When the (110) surface of zinc-blende MgSe (space group F-43m) (6.3 Å film) is calculated with MACE-MPA-0 (machine-learned potential), the surface energy is 0.47 J/m².
We ran PBEsol on the (010) surface plane of ordered Hf0.5Zr0.5O2 (space group Pmmn) (3.6 Å film) and found that its surface energy is 0.99 J/m².
We ran LDA on the (100) surface plane of GaSn (space group I-4m2) (13.9 Å film) (remark: doubtful: it includes the strain energy of another functional's geometry) and found that its surface energy is 0.47 J/m².
When the (100) surface of Pt2GeSi (space group Pmn21) (3.6 Å film) is calculated with PBE (remark: doubtful: it includes the strain energy of another functional's geometry), the surface energy is 0.81 J/m².
We ran r2SCAN on the (100) surface of Zr5CN4 (space group C2/m) (18.7 Å film) (remark: doubtful: it includes the strain energy of another functional's geometry) and found that its surface energy is 2.69 J/m².
We ran RPBE on the (010) surface plane of Pb6S5Se (space group C2/m) (12.6 Å film) (remark: doubtful: it includes the strain energy of another functional's geometry) and found that its surface energy is 0.14 J/m².
We ran PBEsol on the (110) surface plane of B2 VFe (4.0 Å film) and found that its surface energy is 2.60 J/m².
When the (11-20) surface plane of CoCu3 (space group R-3m) (7.5 Å film) is calculated with MEAM (force field), the surface energy is 1.54 J/m².
When the (11-20) surface plane of PbSnSSe (space group R3m) (4.2 Å film) is calculated with r2SCAN (remark: doubtful: it includes the strain energy of another functional's geometry), the surface energy is 0.15 J/m².
We ran SevenNet-l3i5 (machine-learned potential) on the (010) surface plane of ordered In0.75Al0.25P (space group Cm) (8.3 Å film) and found that its surface energy is 0.64 J/m².
When the (010) surface plane of Cd3SeTe2 (space group Imm2) (13.8 Å film) is calculated with PBEsol (remark: doubtful: it includes the strain energy of another functional's geometry), the surface energy is 0.27 J/m².
When the (110) surface plane of NbCoSn half-Heusler (6.2 Å film) is calculated with PBEsol, the surface energy is 2.38 J/m².
When the (010) surface of AlNbO4 (space group Pbcn) (11.3 Å film) is calculated with r2SCAN+D3(BJ) (remark: doubtful: it includes the strain energy of another functional's geometry), the surface energy is 1.44 J/m².
When the (100) surface of Ni2Cu5 (space group C2/m) (12.4 Å film) is calculated with EAM (force field), the surface energy is 2.44 J/m².
When the (110) surface plane of δ′-dititanium nitride (5.8 Å film) is calculated with PBE (remark: doubtful: it includes the strain energy of another functional's geometry), the surface energy is 2.70 J/m².
We ran r2SCAN on the (10-10) surface plane of wurtzite magnesium oxide (11.4 Å film) and found that its surface energy is 1.51 J/m². Measurements on MgO (Fm-3m) find a mean surface energy of 1 J/m² (298 K, in vacuum).